Calculated properties

Sr₂RuAgSi₂ (space group P4̄m2) by HSE06 (remark: doubtful: it includes the strain energy of another functional's geometry) → formation enthalpy -0.3 eV per atom
ScGaCu₂O₄ (space group P6̄m2), 2/2 superlattice by PBEsol → formation enthalpy -1.9 eV per atom
Cu2MgSiSe2Te2 (space group C2) by r2SCAN → formation enthalpy -0.5 eV per atom
SrCaS₂ (space group R3̄m) by PET-OMat-S (machine-learned potential) → formation enthalpy -2.1 eV per atom
Mg₄Au₃Ga (space group P4/mmm) by r2SCAN+SOC → formation enthalpy -0.5 eV per atom
SnGe₄ (space group Imma) by vdW-DF-cx (remark: doubtful: it includes the strain energy of another functional's geometry) → formation enthalpy 0.0 eV per atom
Mg4IrPtSi2 (space group P-6m2) by SCAN+rVV10 → formation enthalpy -0.7 eV per atom
Cs4Sn4BrCl11 (space group Pm) by r2SCAN → formation enthalpy -1.6 eV per atom